crystal  symmetry  case  functional  remark  result
bare Cu(111)  -  reaction Zr(NMe2)4 → Zr(NMe2)3* + NMe2* (Zr(NMe2)4 = tetrakis(dimethylamido)zirconium), 0.88 nm² cell  r²SCAN+rVV10  not checked against measurements  reaction energy (from the separated reactants to the adsorbed products, with the surface annealed) -1.80 eV
a 4-layer stack of WS2 in AbA BcB CbC BcB stacking  -  sites lettered from the bottom, anions in capitals  rev-vdW-DF2 with spin-orbit coupling  not checked against measurements  computed band gap 1.03 eV
monoclinic HfO2  P21/c, #14  Mo interstitial defect (Mo_i), charge +2, spin 1, about Ci symmetry, nucleus: O with 4 Hf at 2.16 to 2.30 Å, 3.12 Å from the atom with the most spin, mean of 2 alike  HSE06  the ground state is unsure  isotropic ¹⁷O hyperfine coupling a -3.32 MHz; axial ¹⁷O hyperfine coupling b (A∥ = a + 2b) -1.55 MHz; quadrupole coupling eQVzz/h of ¹⁷O -0.80 MHz; field-gradient asymmetry η 0.86; net spin on the atom (in its Voronoi cell) 0.022 electrons; net s spin on the atom (in its PAW sphere) 0.001 electrons
Al_5 on bare Si(100)-p(2×2) featuring buckled surface dimers, no passivation  -  adsorbed without reacting with the surface  rev-vdW-DF2  the same calculation in r2SCAN+rVV10 missed its lab check; the flat form isn't level  energy of the heaped or upright form less the flat-lying form 1.78 eV
amorphous In-Ga-Zn oxide (In:Ga:Zn = 3:1:1)  -  O atom (of those within 4 Å) whose 1s level changes most at an O vacancy holding one H (charge +1)  LAK ΔSCF on r²SCAN geometries  not checked against measurements; a learned potential made the glass; without the cell's charged background, about 0.2 eV higher per unit of positive charge; some sites include a lasting rearrangement of the glass  core-level O 1s binding-energy shift (relative to its element's mean in the defect-free film, mean over 12 sites) 0.16 eV; core-level O 1s binding-energy shift (relative to its element's mean in the defect-free film, lowest of 12 sites) -0.34 eV; core-level O 1s binding-energy shift (relative to its element's mean in the defect-free film, highest of 12 sites) 1.08 eV
α-cristobalite SiO2(101) surface with 4.9 single silanols/nm²  -  etch step (*O)2(*S)SiF + HF(g) + HF(g) → (*O)2SiF2 + *SH + HF(g) (HF breaking the Si-S back bond, with a second HF as the proton's relay; S in place of one of the site's O neighbours), in-plane cell area of 1.63 nm²  HSE06-D3(BJ)//r²SCAN+rVV10 with a CCSD(T) cluster correction  not checked against measurements  co-adsorption energy of both molecules before reaction (negative if bound) -1.04 eV; reaction energy (from the separated reactants to the separated products) -0.11 eV; reaction energy (from the separated reactants to the adsorbed products, before desorption) -0.31 eV; desorption energy of the gaseous product 0.20 eV
InGaZnO4 (amorphous, quench rate = 3 K/ps)  -  metal with the most spin at an O vacancy (charge +1)  HSE06 on r²SCAN geometries  not checked against measurements; a learned potential made the glass; this method's Ga and In couplings were 30 to 70% too small in two measured radicals; the isotropic part lacks core polarization; such forms are almost never the stable ones; some sites may ionize in a larger cell  isotropic ⁶⁹Ga hyperfine coupling (mean over 19 sites where that is Ga) 1819 MHz; isotropic ⁶⁹Ga hyperfine coupling (lowest of 19 sites where that is Ga) 554 MHz; isotropic ⁶⁹Ga hyperfine coupling (highest of 19 sites where that is Ga) 3172 MHz; scatter (1σ) of the isotropic ⁶⁹Ga hyperfine coupling (over 19 sites where that is Ga) 699 MHz
gaseous AlCl2(OPh)  -  name: dichloro(phenoxo)aluminium  r²SCAN-D4//ωB97X-D3(BJ)  not checked against measurements  vertical ionization energy 8.51 eV; adiabatic ionization energy 8.16 eV; adiabatic electron affinity 1.43 eV; anion vertical detachment energy 2.86 eV
a 4-layer stack of InSe in AbbA CaaC BccB CbbC stacking  -  sites lettered from the bottom, anions in capitals  optB86b-vdW  not checked against measurements  spacing between the facing atomic planes of layers 1 and 2 (from the bottom) 3.010 Å; spacing between the facing atomic planes of layers 2 and 3 (from the bottom) 3.006 Å; spacing between the facing atomic planes of layers 3 and 4 (from the bottom) 3.076 Å
amorphous In-Zn oxide (In:Zn = 1:3)  -  O atom (bonded to 2 In and 2 Zn; to 3 In and 2 Zn without the defect; 3.57 Å from the defect) at interstitial H (charge -1; as a hydroxyl; nearest metals Zn at 2.4 Å, Zn at 2.4 Å, In at 2.5 Å, In at 2.6 Å and Zn at 3.4 Å)  HSE06 on r²SCAN geometries  such values missed their lab check; a learned potential made the glass; it may ionize in a larger cell; metals trap two of the electrons, and in HSE06 such forms are almost never as stable as charge +1  quadrupole coupling C_Q of ¹⁷O 1.39 MHz
antipolar orthorhombic (Pbca) ZrO2 with Ge on 6.25% of the cation sites and uncompensated vacancies on 1.56% of the O sites  -  stress-free, one quasi-random Zr30Ge2O63 cell  HSE06 on r²SCAN+rVV10 geometries  not checked against measurements  energy relative to the polar Pca21 phase 4.4 meV per formula unit
reaction SbH2Br(g) + e⁻ → SbH2(g) + Br⁻(g)  -  -  r²SCAN-D4//ωB97X-D3(BJ)  not checked against measurements  thermochemical threshold energy at 0 K -0.62 eV
Ru(0001) with 1 ML of H in fcc sites  -  surface Ru atom (bonded to 2 H and 9 Ru, and to Zr of the adsorbate; level with the adsorbate-free surface's top heavy atom; one of 2 alike) beside intact adsorbed Zr(NMe2)4, θ = 0.99 nm⁻²  r²SCAN+rVV10  partly dissociated, with a bond stretched by over 18%; a bond of the surface opens  shortest bond length Ru-H 1.79 Å; longest bond length Ru-H 1.81 Å; shortest bond length Ru-Ru 2.63 Å; longest bond length Ru-Ru 2.73 Å; bond length Ru-Zr (to the adsorbate) 3.17 Å
NH2/NH-terminated amorphous Si3N4 (4.3 NH2/nm², 4.3 NH/nm²)  -  reaction Ta(NtBu)(NMe2)3 → TaC10H27N4* (in which the surface's N-Si bond parts; Ta(NtBu)(NMe2)3 = (tert-butylimido)tris(dimethylamido)tantalum), in-plane cell area 1.16 nm², pressure of the gas 10 Pa  transition-state theory on HSE06-D3(BJ)//r²SCAN+rVV10  r2SCAN+rVV10 missed its lab check on sticking probabilities; crowded by its periodic images; its edge-sharing tetrahedra may be unusually reactive; one patch of a glass that a learned potential made; the slab has a lower form; with estimated vibrations  log10 of the rate constant of the reaction from the adsorbed state in s⁻¹ (250 °C) -0.4
hydroxylated m-ZrO2(-111) at a bridging OH coverage of 4.5 nm⁻²  -  surface O atom (bonded to H, and to Cl of the adsorbate; donating an H bond to O; 1.2 Å above the adsorbate-free surface's top heavy atom) beside reacted Cl2 (split into Cl (on Zr) and ClHO (with OH from the slab, on Zr)), θ = 0.75 nm⁻²  r²SCAN ΔSCF on r²SCAN+rVV10 geometries  its lab check passed, but had no case like this; other products may be lower  initial-state part of the O 1s shift (relative to the substrate's own line) 1.99 eV
bare anatase TiO2 (101) slab  -  etch step HCl(g) → Cl (on 1 Ti) + H (on 1 O) (HCl splitting its H-Cl bond, starting over Ti and O), cell area 1.16 nm²  r²SCAN+rVV10  not checked against measurements  activation barrier (from the adsorbed state) 0.02 eV; transition-state energy (relative to the separated reactants) -0.56 eV; reverse barrier 0.51 eV
CH2C(O)CHC(CH2)O adsorbed on Mo(111)  -  -  rev-vdW-DF2  -  net Bader charge on the adsorbate -1.82 e; work function change on adsorption (one adsorbate per 1.2 nm²) -0.04 eV; highest harmonic wavenumber of the adsorbate 2991 cm-1
clean (111) surface of Ir  -  reaction H2 → H* + H* (dissociative adsorption), surface supercell of 1.02 nm²  r²SCAN+rVV10  not checked against measurements  adsorption energy before reaction (negative if bound) -0.05 eV; reaction energy (from the separated reactants to the product) -0.95 eV; reaction energy (from the separated reactants to the product, at the best site found) -1.07 eV
regular Si-Si bond with added H near the interface of nitrided SiO2 on Si(001)  -  distance from interface 1 into the Si: 1.2 Å  HSE06  one site in one model; this method missed its lab check  transition level above valence band of Si (+1/-1) 0.83 eV
non-crystalline In–Ga–Zn oxide with [In]:[Ga]:[Zn] = 2:2:1  -  O atom (bonded to 2 In and 1 Ga; 2.76 Å from the defect) at interstitial H (charge -1; as H on metal; nearest metals In at 1.9 Å, In at 2.0 Å, In at 2.8 Å, In at 3.1 Å and In at 3.4 Å)  r2SCAN  such values missed their lab check; a learned potential made the glass; usually not the lowest form at this charge  quadrupole coupling C_Q of ¹⁷O 5.29 MHz; field-gradient asymmetry η 0.67
Pca2_1 Hf0.5Zr0.5O2(001) ferroelectric capacitor with Si-terminated CoSi2(001) electrodes under short-circuit boundary conditions  -  6-cation-layer single-domain film, chemically ordered alloy, fluorite-type CoSi2 electrodes strained to match it, atomically abrupt interfaces, cubic fluorite as the polarization reference  r²SCAN+rVV10  the same calculation in HSE06 missed its lab check; the electrode is strained by up to 5.1%; the film is so thin that its interfaces distort its middle  electron barrier (interface that the polarization points away from) 1.55 eV; electron barrier (interface that the polarization points toward) 1.46 eV; hole barrier (interface that the polarization points away from) 3.10 eV; hole barrier (interface that the polarization points toward) 3.19 eV
TS1 for Ge–O cleavage by HCl in the GeO2 cluster model Ge(OH)3-OGeH3 in aqueous solution  -  3 further explicit waters, etchant at 1 mol/L, its parts already together, associative path; at this point: Ge-Cl forms and H transfer  B3LYP-D4/C-PCM  -  Ge-O distance (bond to the leaving group) 1.869 Å; magnitude of the imaginary frequency 540 cm-1; Ge-Cl distance (forming bond) 2.459 Å; angle between the forming bond and the bond to the leaving group 180 degrees
amorphous Al2O3 film surface with an areal OH density of 7.2/nm²  -  Mo(CO)6 adsorbed on a full inhibitor layer of iodoethane (bound by EtI + H* → C2H5* + HI; 4.5 per nm²), in-plane cell area 1.11 nm², pressure of the gas 10 Pa  transition-state theory on rev-vdW-DF2//r²SCAN+rVV10  not checked against measurements; one patch of a glass that a learned potential made; the slab has a lower form; with estimated vibrations  log10 of the equilibrium fractional coverage by the intact molecule, ignoring reactions (250 °C) -8.6
gaseous MoPhCl5  -  name: pentachloro(phenyl)molybdenum  ωB97M-V//ωB97X-D3(BJ)  not checked against measurements; far from the other functionals  adiabatic electron affinity 4.63 eV; anion vertical detachment energy 4.88 eV
reaction HCl* → Cl* + H* on Si-terminated ZrSi2(021) (axes c < a < b)  -  -  rev-vdW-DF2  the saddle is mainly another motion than the bond's breaking  Cl-H distance in the transition state (breaking bond) 1.30 Å; magnitude of the transition state's imaginary frequency (rigid slab) 155 cm-1; net Bader charge on the adsorbate in the transition state -0.04 e
non-crystalline In–Ga–Zn oxide with [In]:[Ga]:[Zn] = 1:2:1  -  O atom (neighbours In at 2.06 Å (which has 5 O), In at 2.06 Å (5 O), In at 2.11 Å (5 O)), non-defective cell, melt-quench realization 1, spectrum broadened by 1 eV, photon energies calibrated using the experimental ZnO peak  LAK with a full core hole on r²SCAN geometries  not checked against measurements; a learned potential made the glass  peak cross-section of the O K-edge absorption (1st of 5 peaks) 1.23 Mb; peak cross-section of the O K-edge absorption (2nd of 5 peaks) 0.60 Mb; peak cross-section of the O K-edge absorption (3rd of 5 peaks) 0.56 Mb; peak cross-section of the O K-edge absorption (4th of 5 peaks) 0.56 Mb; peak cross-section of the O K-edge absorption (5th of 5 peaks) 0.55 Mb
InF3(01-12)  -  reaction In* + 3 F* + 2 H(Me2amd)(g) → In vacancy + InF(Me2amd)2(g) + 2 HF(g) (Me2amd = N,N'-dimethylacetamidinate) at a top In atom (originally bonded to 6 F), cell area 1.17 nm²  ωB97M-V//r²SCAN+rVV10  r2SCAN+rVV10 missed its lab check on which materials etch  overall reaction energy per atom removed 4.06 eV
clean C54-TiSi2(001)  -  Si atom (bonded to H and 3 Cl) of intact adsorbed SiHCl3, θ = 0.64 nm⁻²  RPBE ΔSCF on r²SCAN+rVV10 geometries  its lab check passed, but had no case like this; the thin slab distorts; the surface is metastable, as it has a lower form; at best metastable, as a reacted form is lower  core-level Si 2p3/2 binding energy (from the Fermi level, calibrated to one measured line) 102.97 eV; core-level Si 2p3/2 binding-energy shift (relative to the substrate's own line) 3.89 eV
antipolar orthorhombic (Pbca) ZrO2 with Y on 6.25% of the cation sites and compensating vacancies on 1.56% of the O sites  -  clamped to the polar phase's (111) plane at -1% biaxial strain, in its own lowest orientation, one quasi-random Zr30Y2O63 cell  PBEsol  not checked against measurements  shortest edge of the pseudocubic cell 5.024 Å; middle edge of the pseudocubic cell 5.085 Å; longest edge of the pseudocubic cell 5.238 Å
GaN(0001), with OH on three in four of the top Ga atoms and H2O on the rest  -  reaction O-H* + MoO2Cl2 → O-MoO2Cl* + HCl (first ligand exchange), surface supercell of 1.05 nm²  r²SCAN+rVV10  other bonds change too; the polar slab has an unscreened field  zero-point correction to the activation barrier (from the adsorbed state) -0.14 eV; zero-point correction to the transition-state energy (relative to the separated reactants) -0.10 eV; zero-point correction to the adsorption energy before reaction 0.03 eV; zero-point correction to the reaction energy (from the separated reactants to the separated products) -0.11 eV
4H-SiC  -  interstitial Sn diffusion, path: the lowest for long-range travel within one plane, charge +2  PBEsol  a rival form or path lies close; not checked against measurements  lowest principal value of the saddle's elastic dipole less the ground state's orientation average (positive if it expands the crystal) -5.8 eV; middle principal value of the saddle's elastic dipole less the ground state's orientation average (positive if it expands the crystal) -2.4 eV; highest principal value of the saddle's elastic dipole less the ground state's orientation average (positive if it expands the crystal) 18.2 eV
the reaction CH* → C* + H* on Al-terminated RuAl(100)  -  -  harmonic transition-state theory on optB88-vdW//rev-vdW-DF2  the same calculation in rev-vdW-DF2 missed its lab check on barriers; the barrier may be too low, as DFT didn't follow the whole path  log10 of the forward rate constant in s⁻¹ (200 °C) -2.0; log10 of the forward rate constant in s⁻¹ (300 °C) 0.6; log10 of the forward rate constant in s⁻¹ (400 °C) 2.4; log10 of the backward rate constant in s⁻¹ (300 °C, per site at unit coverages) 4.0